First-principles data

Formula, System, Functional, Remark, Result
unimolecular gas-phase decomposition of CuCl(PH3) to CuCl + PH3, -, B2GP-PLYP-D3(BJ)//ωB97X-D3(BJ), not checked against measurements, bond dissociation energy at 0 K 1.87 eV
glassy Ga2O3, "Ga atom (bonded to 5 O; 3.50 Å from the defect) at an O vacancy holding two H (charge +2; as one H on metal and a hydroxyl; the missing O was bonded to 3 Ga; nearest metals Ga at 1.8 Å, Ga at 1.9 Å, Ga at 2.2 Å, Ga at 2.8 Å and Ga at 2.9 Å)", HSE06 on r2SCAN geometries, such values missed their lab check; a learned potential made the glass, quadrupole coupling C_Q of ⁷¹Ga 16.9 MHz
a-InGaZnO (In:Ga:Zn = 1:3:6), "O atom (neighbours Ga at 1.84 Å (which has 4 O), Ga at 1.87 Å (4 O), In at 2.09 Å (5 O)), defect-free, quenched sample 2, 1 eV broadening, energy scale calibrated to ZnO's measured peak", LAK with a full core hole on r2SCAN geometries, not checked against measurements; a learned potential made the glass, peak cross-section of the O K-edge absorption (1st of 3 peaks) 0.96 Mb; peak cross-section of the O K-edge absorption (2nd of 3 peaks) 1.19 Mb; peak cross-section of the O K-edge absorption (3rd of 3 peaks) 0.36 Mb
the gas-phase dissociative ionization e⁻ + SnH(OMe)3 → Sn(OMe)3 + H⁺ + 2 e⁻, -, B2GP-PLYP-D3(BJ)//ωB97X-D3(BJ), not checked against measurements, thermochemical threshold energy at 0 K 16.47 eV
gas-phase reaction SnF4(thf) → SnF4 + THF, thf: tetrahydrofuran, a collision-limit estimate on ωB97M-V//PBE0-D3(BJ), not checked against measurements, log10 of an upper bound on the high-pressure rate constant in s⁻¹ (200 °C) 6.7; log10 of an upper bound on the high-pressure rate constant in s⁻¹ (300 °C) 8.6; log10 of an upper bound on the high-pressure rate constant in s⁻¹ (400 °C) 10.0
perovskite-phase CaTiO3 with 1 scandium and 1 niobium co-substituted for titanium in every 8 formula units, "lowest arrangement found, stress-free, space group P1, pseudocubic axes a ≤ b ≤ c", DFT-PBEsol, "the same calculation in r2SCAN+rVV10 missed its lab check; the cell is polar, so this may be a frozen ferroelectric's response", soft-mode frequency along a 56 cm-1; soft-mode frequency along b 56 cm-1; soft-mode frequency along c 70 cm-1; soft-mode share of the ionic permittivity along a 0.51; soft-mode share of the ionic permittivity along b 0.15; soft-mode share of the ionic permittivity along c 0.25
decomposition of *CH2C to *CH2 and *C over CsCl-type RuSi(110) with mixed Ru/Si termination, -, optB88-vdW//rev-vdW-DF2, the same calculation in rev-vdW-DF2 missed its lab check, activation barrier from the adsorbed reactant 2.21 eV
"α-AlF3(01-12), six-coordinated site", "ligand transfer F* + SiCl4 → Cl* + SiFCl3, which hands Cl to a top Al atom (originally bonded to 6 F), 1.92 nm² cell", ωB97M-V//r2SCAN+rVV10, r2SCAN+rVV10 missed its lab check on barriers; a higher saddle may lie on the way; the barrier may be largely the molecule's release from another site; the saddle may be that of another motion, "activation barrier (from the adsorbed state) 0.82 eV; transition-state energy (relative to the separated reactants) 0.15 eV; reverse barrier (from the adsorbed products) 1.43 eV; overall barrier (largest rise from any state to a later one, desorption included) 1.07 eV"
gaseous As(OMe)3, name: trimethoxyarsine, ωB97M-V//ωB97X-D3(BJ), -, change in the cation's energy on relaxing from the neutral's geometry -0.61 eV
the reaction cyclo[C(CH)CHCHCHCH]* + O* → cyclo[C(C)CHCHCHCH]* + OH* on Rh(111), -, harmonic transition-state theory on r2SCAN+rVV10//rev-vdW-DF2, the same calculation in rev-vdW-DF2 missed its lab check on barriers; the slab's lower magnetic state isn't used, "log10 of the forward rate constant in s⁻¹ (200 °C, per site at unit coverages) -0.4; log10 of the forward rate constant in s⁻¹ (300 °C, per site at unit coverages) 2.0; log10 of the forward rate constant in s⁻¹ (400 °C, per site at unit coverages) 3.7; log10 of the backward rate constant in s⁻¹ (300 °C, per site at unit coverages) 3.0"
cyclo[C(CH2)CHCHCHCH] adsorbed on Ni-terminated δ-Ni2Si(100) (axes b < a < c), -, rev-vdW-DF2, -, shortest bond from adsorbate C to surface Ni 2.01 Å; longest C-C bond length within the adsorbate 1.47 Å
gaseous BF(NH2), name: amidofluoroboron, PBE0-D3(BJ)//ωB97X-D3(BJ), not checked against measurements, vertical ionization energy 8.93 eV; adiabatic ionization energy 7.29 eV; vertical electron affinity 0.05 eV; adiabatic electron affinity 0.26 eV; anion vertical detachment energy 0.57 eV
perovskite phase of LaLuO3, "(001) film at 0% biaxial strain, space group Pnma", DD-PBE0 on r2SCAN+rVV10 geometries, not checked against measurements; 4f levels left out, calculated band gap 6.97 eV
GaEt3 adsorbed on amorphous SiO2 with 4.1 Si-CH3 per nm², "coverage 0.69 per nm², intact", HSE06-D3//r2SCAN+rVV10, "not checked against measurements; one small patch, and a learned potential made the glass", adsorption energy (negative if bound) -0.81 eV
pristine Ru(0001), "I atom (in I3Ti; bonded to Ti, and to 3 Ru of the surface; one of 3 alike) of reacted TiI4 (split into I3Ti (on Ru) and I (on Ru)), coverage 0.99 per nm²", r2SCAN ΔSCF on r2SCAN+rVV10 geometries, "its lab check passed, but had no case like this; other products may be lower", "core-level I 3d5/2 binding energy (from the Fermi level, calibrated to one measured line) 620.30 eV"
glassy InGaZnO4, "O atom (bonded to 3 In and 1 Zn; 3.41 Å from the defect) at an O vacancy (charge 0; the missing O was bonded to 2 Ga and 1 Zn; nearest metals Ga at 1.6 Å, Ga at 1.6 Å, Zn at 2.0 Å, Zn at 3.8 Å and In at 3.8 Å)", HSE06 on r2SCAN geometries, such values missed their lab check; a learned potential made the glass, quadrupole coupling C_Q of ¹⁷O 2.55 MHz